Simulation summary

Q: What does DFT (PBEsol) give for Al3GaN3As (P3m1, no. 156) (under biaxial strain of -2.4% in the (0001) plane, other dimensions fixed)?
A: The near-Fermi-level density of states (DOS, window half-width ≈ 0.2 eV) is 0.219 states/eV per atom and the average in-plane normal stress (+ tensile, − compressive) is -7.331 GPa.

Q: What does HSE06 hybrid DFT give for TaPt (Pmma)?
A: The near-Fermi-level density of states (DOS, window half-width ≈ 0.2 eV) is 0.624 states/eV per atom and the avg. Fermi velocity v_F is 4.712 10⁵ m/s.

Task: estimate the DFT (PBEsol) result for infinite-layer CuCaO2 (under biaxial strain of +3% in the (100) plane, other dimensions fixed).
Answer: near-Fermi-level density of states (DOS, window half-width ≈ 0.2 eV) 0.183 states/eV per atom, avg. Fermi velocity v_F 6.541 10⁵ m/s, energy relative to the unstrained structure 16.17 meV/atom and average in-plane normal stress (+ tensile, − compressive) 7.312 GPa

Q: What does optB88-vdW give for SrAgLaIn (P4mm) (on the lattice of SrMgLaIn)?
A: The near-Fermi-level density of states (DOS, window half-width ≈ 0.2 eV) is 0.849 states/eV per atom.

Task: estimate the DFT-LDA result for InCd2N (P63/mmc, no. 194).
Answer: near-Fermi-level density of states (DOS, window half-width ≈ 0.2 eV) 0.464 states/eV per atom

Task: estimate the DFT-LDA result for SnWTiHf (P4mm, no. 99).
Answer: near-Fermi-level density of states (DOS, window half-width ≈ 0.2 eV) 0.560 states/eV per atom and avg. Fermi velocity v_F 3.372 10⁵ m/s

Q: What does r2SCAN+rVV10 give for NiMnTiHf (P4mm, no. 99) (same cell size and shape as HfTiMnRh)?
A: The near-Fermi-level density of states (DOS, window half-width ≈ 0.2 eV) is 0.666 states/eV per atom and the avg. Fermi velocity v_F is 3.519 10⁵ m/s.

Task: estimate the r2SCAN+SOC result for Ti3Si2 (P4/mbm, no. 127).
Answer: near-Fermi-level density of states (DOS, window half-width ≈ 0.2 eV) 0.762 states/eV per atom